Mn4Ni3Al(100) surface (space group Imm2); DFT-r2SCAN; surface energy per unit area: 1.95 J m⁻²
WMoO6 (space group Fm-3m); DFT-PBEsol; magnetic moment: 0.00 μB/atom
PtIrBr7 (space group P2_1/c), ISPIN = 1; r²SCAN+rVV10; formation energy from the elements: -0.34 eV/atom
NiFe2SiO6 (space group Pna21); r²SCAN+U; maximum local magnetic moment: 3.78 μ_B; J_s: 0.22 T; FM stabilisation energy against the most favourable competing order: -168 meV per magnetic atom